Simulation summary

At the r²SCAN+rVV10 level, the etch step (*Si)(*SiF)SiF2 + HF(g) → (*SiF)SiF3 + *SiH (HF breaking the Si-Si back bond; once the site has reacted with 1 F2) on Si(110), with one F on each top Si atom (1.25 nm² cell) (remark: its k-points omit Γ, so the gap may be too wide) shows a highest occupied level of the slab (before the step, relative to vacuum) of -7.08 eV and a lowest unoccupied level of the slab (before the step, relative to vacuum) of -5.07 eV.
At the r²SCAN+rVV10 level, the etch step HF(g) → F (on 1 Si) + H (on 1 N), with the surface's N-Si parted (HF splitting its H-F bond, starting over Si and N) on pristine (101̄0) facet of β-phase Si₃N₄ (1.32 nm² cell) shows a highest occupied level of the slab (before the step, relative to vacuum) of -5.13 eV, a lowest unoccupied level of the slab (before the step, relative to vacuum) of -3.27 eV and a change in the cell's outward dipole (at the transition state, from the surface before the step) of 0.17 e Å.
At the r²SCAN+rVV10 level, a full inhibitor layer of (3-aminopropyl)triethoxysilane (bound by APTES + H* → SiC7H18NO2* + C2H6O) on methylated amorphous SiO2 (a model of SiOCH), with 2.8 Si-CH3 and 1.4 OH per nm² (1.45 nm² cell, 0.7 molecules per nm²) (remark: another form might fill its gaps; one patch of a glass that a learned potential made; the slab may have a lower form; this layer may not form) shows a highest occupied level of the slab (relative to vacuum) of -5.77 eV and a lowest unoccupied level of the slab (relative to vacuum) of -1.63 eV.
According to r²SCAN+rVV10, fluorinated α-Al₂O₃(0001), with 15.3 bridging F per nm², after replacing 1.5 O per nm² by 2 F each (1.37 nm² cell) (remark: a rebuilt layer, which a real surface needn't reach) has a highest occupied level of the slab (relative to vacuum) of -9.22 eV and a lowest unoccupied level of the slab (relative to vacuum) of -2.59 eV.